Simulation summary

## HfZr (No. 187), (10-12) slab
r2SCAN meta-GGA results
surface energy per unit area: 1.98 J/m²